Simulation summary

Crystal	Symmetry	Theory	Result	lab value
Cd4Mn5SbTe8	I-4m2	r2SCAN+rVV10	mass density 5.31 g/cm³; energy above the lowest-energy combination of other phases 80 meV atom⁻¹; energy of cohesion 2.95 eV per atom; electronic DOS g(EF) 0.26 per eV per atom	-
Bi2Se2Cl7	P4/n	r2SCAN+D4	mass density 4.70 g/cm³; energy above the lowest-energy combination of other phases -6 meV atom⁻¹	-
Sb3AsO6	R-3m	r2SCAN+rVV10	mass density 5.31 g/cm³; energy above the lowest-energy combination of other phases 9 meV atom⁻¹; energy of cohesion 4.26 eV per atom	-
MgSi10C10	R3m	PBEsol	mass density 3.19 g/cm³; energy above the lowest-energy combination of other phases 22 meV atom⁻¹	-
ScIn3S6	P-31c	r2SCAN	mass density 2.99 g/cm³; energy above the lowest-energy combination of other phases 89 meV atom⁻¹; energy of cohesion 3.93 eV per atom	-
cesium barium palladium silicide CsBa2Pd2Si15	Imma	r2SCAN	mass density 4.04 g/cm³; energy above the lowest-energy combination of other phases 78 meV atom⁻¹; energy of cohesion 4.35 eV per atom; electronic DOS g(EF) 0.32 per eV per atom	-
Ba2La2Nd2Mg3HfTa2O18	P2_1/c	r2SCAN	mass density 7.39 g/cm³; energy above the lowest-energy combination of other phases 18 meV atom⁻¹	-
scandium platinum germanide ScPt2Ge	Cmcm	PBEsol	mass density 12.91 g/cm³; electronic DOS g(EF) 0.30 per eV per atom	-
magnesium molybdenum nitride MgMo2N3	P6_3/mmc	r2SCAN	mass density 7.28 g/cm³; energy of cohesion 5.39 eV per atom; electronic DOS g(EF) 0.198 per eV per atom	-
NiGeO4	Cmmm	r2SCAN	mass density 6.03 g/cm³; energy above the lowest-energy combination of other phases 85 meV atom⁻¹; energy of cohesion 4.59 eV per atom	-
BaTiTeO6	Pmc21	r2SCAN+rVV10	mass density 5.83 g/cm³; energy above the lowest-energy combination of other phases 59 meV atom⁻¹; energy of cohesion 5.41 eV per atom	-
beta-V2N	P-31m	r2SCAN	mass density 6.21 g/cm³; energy above the lowest-energy combination of other phases -119 meV atom⁻¹; energy of cohesion 5.80 eV per atom; electronic DOS g(EF) 0.51 per eV per atom	density = 5.99 g/cm³
barium hafnium titanium oxide Ba8Hf7TiO24	Pm-3m	r2SCAN	mass density 8.04 g/cm³; energy above the lowest-energy combination of other phases 6 meV atom⁻¹; energy of cohesion 6.96 eV per atom	-
Li-Mn-Cu compound LiMnCu6	Fm-3m	r2SCAN	mass density 7.66 g/cm³; energy above the lowest-energy combination of other phases 32 meV atom⁻¹; energy of cohesion 3.53 eV per atom; electronic DOS g(EF) 0.35 per eV per atom	-
cesium beryllium bismuth arsenide Cs4BeBiAs	P2_1/m	r2SCAN+rVV10	mass density 4.18 g/cm³; energy above the lowest-energy combination of other phases 52 meV atom⁻¹; energy of cohesion 2.31 eV per atom	-
Re-Os-Ir compound Re2OsIr	Pmm2	r2SCAN	mass density 21.92 g/cm³; energy above the lowest-energy combination of other phases -4 meV atom⁻¹; energy of cohesion 7.80 eV per atom; electronic DOS g(EF) 0.47 per eV per atom	-